Computed values

Ag<sub>2</sub>ZnSiTe<sub>4</sub> (I-4), zinc on the silicon site (Zn<sub>Si</sub>) by r²SCAN+rVV10 with HSE06 band edges -> transition level above valence band (0/-1) 0.08 eV, transition level below conduction band (0/-1) 1.48 eV, transition level above valence band (-1/-2) 0.42 eV, transition level below conduction band (-1/-2) 1.14 eV
HgCdSeS (R3m), Se vacancy by r²SCAN+rVV10 with HSE06 band edges (remark: further charges may be stable) -> transition level above valence band (+2/0) 0.38 eV, transition level below conduction band (+2/0) 0.31 eV
ZnTe (P63mc), F on Te's site, site 2b at 1/3 2/3 0.84 by r²SCAN+rVV10 with HSE06 band edges -> transition level above valence band (+1/-1) 1.21 eV, transition level below conduction band (+1/-1) 1.11 eV
GeO (germanium monoxide) (Pca2<sub>1</sub>), fluorine replacing oxygen (F<sub>O</sub>) by DD-RSH-CAM (remark: further charges may be stable) -> transition level above valence band (+1/0) 2.04 eV, transition level below conduction band (+1/0) 1.20 eV, transition level above valence band (0/-1) 2.10 eV, transition level below conduction band (0/-1) 1.14 eV
CdZnSi2P4 (I-4), C on P's site by DD-RSH-CAM -> transition level above valence band (+1/-1) 0.18 eV, transition level below conduction band (+1/-1) 2.01 eV
orthorhombic barium indate, fluorine replacing oxygen (F<sub>O</sub>), Wyckoff 8c, x = 0.01, y = 0.75, z = 0.25 by r²SCAN with HSE06 band edges (remark: further charges may be stable) -> transition level above valence band (+1/0) 2.17 eV, transition level below conduction band (+1/0) 0.02 eV
normal spinel magnesium orthotitanate, aluminum replacing magnesium (Al<sub>Mg</sub>) by r²SCAN with HSE06 band edges (remark: further charges may be stable) -> transition level above valence band (+1/0) 5.33 eV, transition level below conduction band (+1/0) 0.97 eV
ZnBeSi<sub>2</sub>N<sub>4</sub> (I-4), nickel replacing zinc (Ni<sub>Zn</sub>) by DFT-HSE06 -> transition level above valence band (+1/0) 1.06 eV, transition level below conduction band (+1/0) 3.72 eV, transition level above valence band (0/-1) 3.59 eV, transition level below conduction band (0/-1) 1.20 eV
Bi<sub>2</sub>(SO<sub>4</sub>)(TeO<sub>3</sub>)<sub>2</sub> (C2/c), nitrogen replacing oxygen (N<sub>O</sub>), Wyckoff site 8f, x = 0.2, y = 0.39, z = 0.01 by r²SCAN with HSE06 band edges (remark: further charges may be stable) -> transition level above valence band (+3/-1) 1.72 eV, transition level below conduction band (+3/-1) 3.23 eV
Na<sub>8</sub>GeAs<sub>4</sub> (Fd-3m), arsenic interstitial (As<sub>i</sub>) by DFT-HSE06 -> transition level above valence band (+1/0) 0.68 eV, transition level below conduction band (+1/0) 0.02 eV
InGaZnO<sub>4</sub> (IGZO) (P2/m), fluorine–tin complex (F<sub>O</sub>–Sn<sub>Ga</sub>), ordered alloy by DFT-r2SCAN -> transition level above valence band (+2/0) 1.73 eV
ordered MgGe<sub>0.5</sub>Si<sub>0.5</sub>N<sub>2</sub> (Pmn2<sub>1</sub>), aluminum replacing germanium (Al<sub>Ge</sub>) by r²SCAN with HSE06 band edges (remark: further charges may be stable) -> transition level above valence band (0/-1) 1.04 eV, transition level below conduction band (0/-1) 2.93 eV
CuInGeSe<sub>4</sub> (I-4), magnesium replacing copper (Mg<sub>Cu</sub>) by DFT-HSE06 (remark: further charges may be stable) -> transition level above valence band (+1/-1) 1.62 eV, transition level below conduction band (+1/-1) 0.12 eV
Zn<sub>3</sub>BeTe<sub>4</sub> (P-43m), lithium replacing zinc (Li<sub>Zn</sub>) by r²SCAN+rVV10 with HSE06 band edges -> transition level above valence band (0/-1) 0.10 eV, transition level below conduction band (0/-1) 2.68 eV
NaBS<sub>2</sub> (sodium metathioborate) (R-3c), chlorine replacing sulfur (Cl<sub>S</sub>), Wyck. 18e, frac. coords [0.24, 0, 0.25] by DFT-HSE06 (remark: further charges may be stable) -> transition level above valence band (+1/0) 2.67 eV, transition level below conduction band (+1/0) 0.83 eV, transition level above valence band (0/-1) 3.27 eV, transition level below conduction band (0/-1) 0.23 eV
Sr<sub>2</sub>AlGeP (P2<sub>1</sub>/m), germanium-site vacancy (V<sub>Ge</sub>) by r²SCAN+rVV10 with HSE06 band edges (remark: further charges may be stable) -> transition level above valence band (+2/+1) 0.27 eV, transition level below conduction band (+2/+1) 0.41 eV, transition level above valence band (+1/0) 0.51 eV, transition level below conduction band (+1/0) 0.18 eV
CdBeTe<sub>2</sub> (I-42d), beryllium-site vacancy (V<sub>Be</sub>) by r²SCAN+rVV10 with HSE06 band edges (remark: further charges may be stable) -> transition level above valence band (+2/+1) 0.10 eV, transition level below conduction band (+2/+1) 2.63 eV, transition level above valence band (+1/-1) 0.19 eV, transition level below conduction band (+1/-1) 2.54 eV, transition level above valence band (-1/-2) 0.62 eV, transition level below conduction band (-1/-2) 2.11 eV
monoclinic ZrO2 (P21/c), Cl on O's site next to Sc on Zr's site by DFT-HSE06 -> transition level above valence band (+2/0) 0.88 eV, transition level below conduction band (+2/0) 4.33 eV, transition level above valence band (0/-1) 5.00 eV, transition level below conduction band (0/-1) 0.21 eV
Ba<sub>2</sub>TiO<sub>4</sub> (barium orthotitanate) (P2<sub>1</sub>/c), oxygen-site vacancy (V<sub>O</sub>), Wyck. 4e, frac. coords [0.33, 0.24, 0.81] by DFT-HSE06 -> transition level above valence band (+2/+1) 3.45 eV, transition level below conduction band (+2/+1) 2.32 eV, transition level above valence band (+1/0) 3.93 eV, transition level below conduction band (+1/0) 1.84 eV, transition level above valence band (0/-1) 5.35 eV, transition level below conduction band (0/-1) 0.42 eV
orthorhombic copper zinc silicon sulfide, nitrogen replacing sulfur (N<sub>S</sub>), Wyckoff position 2a (0, 0.68, 0.34) by DFT-HSE06 (remark: further charges may be stable) -> transition level above valence band (0/-1) 0.60 eV, transition level below conduction band (0/-1) 2.07 eV
Zn2GeSiP4 (I-4), O on P's site by DFT-HSE06 -> transition level above valence band (+1/0) 0.98 eV, transition level below conduction band (+1/0) 0.91 eV, transition level above valence band (0/-1) 0.99 eV, transition level below conduction band (0/-1) 0.90 eV
ordered Hg<sub>0.5</sub>Cd<sub>0.25</sub>Zn<sub>0.25</sub>S (I-42m), hydrogen interstitial (H<sub>i</sub>) by DFT-HSE06 -> transition level above valence band (+1/0) 1.37 eV, transition level below conduction band (+1/0) 0.00 eV
natrotantite (Na<sub>2</sub>Ta<sub>4</sub>O<sub>11</sub>), oxygen-site vacancy (V<sub>O</sub>), Wyckoff site 36f, x = 0.03, y = 0.28, z = 0.53 by DD-RSH-CAM (remark: further charges may be stable) -> transition level above valence band (+2/+1) 5.01 eV, transition level below conduction band (+2/+1) 1.19 eV, transition level above valence band (+1/0) 5.31 eV, transition level below conduction band (+1/0) 0.90 eV
MgCd4Se5 (I-4), Se vacancy, site 2c at 0 0.5 0.25 by DFT-HSE06 (remark: further charges may be stable) -> transition level above valence band (+2/0) 1.31 eV, transition level below conduction band (+2/0) 0.63 eV